Calculated properties

amorphous LaAlO3, one Ar atom, at one cell's bottleneck, in a ring of 4 Al, 2 La and 6 O atoms, centred 1.13 Å from the nearest atom of the undisturbed glass, closest contact Ar to O 2.59 Å / r²SCAN+rVV10 (remark: not checked against measurements; a learned potential made the glass; bonds of the glass change; counted from a lower form of the glass; a structure isn't fully relaxed) / activation energy for diffusion, from the most stable site to the top of the easiest path through the glass 3.07 eV
hydrogenated amorphous silicon carbonitride (SiCN:H) with 21% H (modelled as Si46N32C26H28), one Xe atom, at one cell's bottleneck, in a ring of 10 Si, 6 C and 4 N atoms, centred 1.83 Å from the nearest atom of the undisturbed glass, closest contact Xe to H 2.49 Å / r²SCAN+rVV10 (remark: not checked against measurements; the glass is a bond-switching model; counted from a lower form of the glass) / activation energy for diffusion, from the most stable site to the top of the easiest path through the glass 1.82 eV
glassy TiSi₂O₆, one CH4 molecule / PBE0-D3(BJ) on r²SCAN+rVV10 geometries (remark: not checked against measurements; a learned potential made the glass; in some cells a lower path may be missing, or counted from a lower form of the glass) / median of ETS − E_min for diffusion over 5 cells (TS: highest point of the easiest path through the glass, min: lowest-energy site) 1.96 eV
glassy Y₂O₃, one N2 molecule, at one cell's bottleneck, in a ring of 4 Y and 4 O atoms, centred 1.33 Å from the nearest atom of the undisturbed glass, closest contact N to O 2.00 Å / rev-vdW-DF2 on r²SCAN+rVV10 geometries (remark: not checked against measurements; a learned potential made the glass; bonds of the glass change; the gas is partly an ion, which semilocal DFT favours; a lower path may be missing; counted from a lower form of the glass) / activation energy for diffusion, from the most stable site to the top of the easiest path through the glass 3.16 eV